Computed values

* ScTaO4 (scandium tantalate) in P2_1/c: r2SCAN+rVV10 (remark: doubtful: it includes the strain energy of another functional's geometry) formation energy -3.54 eV/atom
* rocksalt magnesium sulphide in Fm-3m, (111) plane strained biaxially by +1.5%: GW (G₀W₀@PBE) computed smallest direct gap 4.936 eV
* LiMgPtSn in F-43m: r2SCAN elastic constant C44 75.98 GPa, Poisson's ratio (Hill average) 0.295, longitudinal speed of sound in a polycrystal 4.292 km/s, transverse speed of sound in a polycrystal 2.314 km/s, elastic Debye temperature 300.4 K
* cubic SrHfO3 in Pm-3m: r2SCAN volume 13.8 Å³/atom